[PBEsol ΔSCF on r²SCAN+rVV10 geometries] clean Cu(111), surface Cu atom (bonded to 9 Cu, and to N of the adsorbate; 0.1 Å above the adsorbate-free surface's top heavy atom) beside intact adsorbed aniline, coverage 1.14 × 10¹⁴ cm⁻² (remark: its lab check passed, but had no case like this): Cu 2p3/2 binding energy (referenced to the Fermi level, calibrated to one measured line) = 932.55 eV, Cu 2p3/2 relative binding energy (substrate line set to zero) = -0.26 eV
[r²SCAN molecular dynamics] Mo(110), with half a layer of O in threefold hollows (2×1), one impact of a neutral 25 eV Ar atom, incident along the normal, on a line that passes 0.72 Å from O 1.1 Å above the top and 0.97 Å from Mo 0.1 Å below the top, slab at 0 K, depths below the host's highest atom, negative above it (remark: one trajectory, not a mean): nearest-neighbor distance of the projectile at t = 46.3 fs = 2.16 Å, nearest-neighbor distance of the projectile at t = 60.9 fs = 2.95 Å, nearest-neighbor distance of the projectile at t = 74.8 fs = 3.26 Å, nearest-neighbor distance of the projectile at t = 88.6 fs = 3.70 Å, nearest-neighbor distance of the projectile at t = 102.4 fs = 3.82 Å
[HSE] wurtzite AlN in No. 186, substitutional Ge impurity at the N site, charge 0, spin 1/2, about C1 symmetry, nucleus: N with 4 Al at 1.88 to 1.91 Å, 3.14 Å from the atom with the most spin, mean of 2 alike: ¹⁴N isotropic hyperfine coupling constant = 13.2 MHz, ¹⁴N anisotropic hyperfine constant b (A∥ = a + 2b) = 3.68 MHz, quadrupolar coupling constant CQ for nitrogen-14 = 0.32 MHz, asymmetry of the EFG tensor = 0.35, spin density integrated over the atom's Voronoi cell = 0.071 electrons, s-projected spin magnetization within the atom's PAW sphere = 0.005 electrons
[PBEsol (partly with r²SCAN force constants) + T-matrix and Boltzmann transport] zinc-blende BP, substitutional In impurity at the B site, charge state q = 0 (remark: the same calculation in r2SCAN missed its lab check; from a small supercell, whose images affect the defect strongly): defect concentration giving ΔκL/κL,0 = −10% at 300 K = 1.3e+18 per cm³, defect concentration giving ΔκL/κL,0 = −50% at 300 K = 2.6e+19 per cm³
[scalar-relativistic CCSD(T)] Cl + K system (two neutral atoms in free space), lowest-lying state found, unrestricted orbitals (remark: unlike r2SCAN's): difference between the numbers of majority- and minority-spin electrons at 0.25 Å = 2, difference between the numbers of majority- and minority-spin electrons at 0.7 Å = 2, difference between the numbers of majority- and minority-spin electrons at 1 Å = 0.00
[r²SCAN on HSE06 geometries] ZnGaInO4 in No. 10, substitutional N impurity at the O site complexed with a substitutional Al impurity at the Ga site, Ga and Zn ordered in rows, charge +2, spin 1/2, on the O site with 2 Ga and 2 Zn at a mean 1.99 Å, about Cs symmetry, nucleus: N with 1 O at 1.37 Å, 1 Al at 1.85 Å and 2 Zn at 2.11 to 2.12 Å, part of the defect and with the most spin (remark: in a test radical the isotropic part was over 25% off the all-electron value): ¹⁴N isotropic hyperfine coupling constant = 34.3 MHz, ¹⁴N anisotropic hyperfine constant b (A∥ = a + 2b) = 27.9 MHz
[r²SCAN+rVV10] wurtzite AlN with Zn on 16.7% of the cation sites and Si on 16.7% of the cation sites, stress-free, one quasi-random Al32Zn8Si8N48 cell: Q_Bader(Al), mean = 2.50 e, Q_Bader(Zn), mean = 1.11 e, Q_Bader(Si), mean = 3.15 e, Q_Bader(N), mean = -2.38 e
[r²SCAN-D4//ωB97X-D3(BJ)] the gas-phase dissociative ionization e⁻ + AcOMe → CH3C(O)OCH2 + H⁺ + 2 e⁻, parent molecule: methyl acetate (remark: a structure keeps a stray imaginary mode): reaction threshold energy from thermochemistry at 0 K = 17.56 eV
[r²SCAN] a-InZnO (In:Zn = 5:1), O atom (bonded to 4 In; 3.15 Å from the defect) at an O vacancy (charge 0; the missing O was bonded to 4 In; nearest metals In at 2.1 Å, In at 2.2 Å, In at 2.6 Å, In at 2.7 Å and Zn at 3.3 Å) (remark: not checked against measurements; a learned potential made the glass; the structure isn't a minimum in HSE06; with the core hole its sign may differ): O 1s XPS binding energy shift (initial-state approximation) referenced to the mean of all O sites in the defect-free film = 0.58 eV, ΔEB(O 1s, initial state) with respect to the same site in the defect-free cell = 0.05 eV
[HSE] interstitial carbon near the interfaces of SiO2 on the polar basal faces of 4H-SiC, 3.3 Å into the amorphous SiO2 from interface 1, the Si face, (0001), of 4H-SiC against SiO2, bonded to 1 O + 1 Si at charge +2, bonded to 1 O + 2 Si at charge -2 (remark: one site in one model; one charge is only metastable; includes a wider rearrangement of the stack; this method missed its lab check): vertical charge transition level (charge -2 to -1) above the valence-band maximum of 4H-SiC = 2.77 eV, E_relax after vertical transition (-2 → -1) = 1.25 eV, mass-weighted displacement ΔQ between charge states -1 and -2 = 2.7 amu^½ Å
[HSE] Te-substituted Hf0.5Zr0.5O2 (monoclinic, P21/c) with a Te cation fraction of 6.25%, stress-free, Hf15Zr15Te2O64 SQS supercell, one configuration (remark: not checked against measurements): calculated electronic band gap (counting any defect levels) = 4.5 eV
[LAK on r²SCAN geometries] amorphous indium gallium zinc oxide with an atomic ratio of In:Ga:Zn = 10:1:1, In atom (bonded to 6 O; 3.37 Å from the defect) at an O vacancy holding one H (charge +1; as H on metal; the missing O was bonded to 4 In; nearest metals In at 2.1 Å, In at 2.2 Å, In at 2.3 Å, In at 2.6 Å and In at 3.5 Å) (remark: such values missed their lab check, which had only other elements; a learned potential made the glass): quadrupole coupling constant C_Q of ¹¹⁵In = 191 MHz
[rev-vdW-DF2] benzene adsorbed on Ir(111), with a quarter layer of O in fcc hollows (2×2), coverage 0.98 per nm², intact (remark: not checked against measurements; a bond of the surface opens): adsorption energy (negative if bound) = -1.48 eV
[RPBE//rev-vdW-DF2] CH3CO(ads) → CH2CO(ads) + H(ads) on the W(110) surface: activation energy (Ea) relative to the adsorbed reactant state = 0.50 eV
[CCSD(T)//ωB97X-D3(BJ)] gas-phase ion-pair formation e⁻ + ZnEt(OMe) → Zn(OMe)⁻ + C2H5⁺ + e⁻ (remark: not checked against measurements): reaction threshold energy from thermochemistry at 0 K = 9.48 eV
[PBE0-D3(BJ)//ωB97X-D3(BJ)] gaseous NHSiMe3, name: trimethylsilylaminyl radical (remark: not checked against measurements): vertical IE = 9.41 eV, adiabatic IP (cation undergoes rearrangement) = 5.63 eV, electron affinity (vertical) = 1.19 eV, vertical detachment energy of the anion = 2.00 eV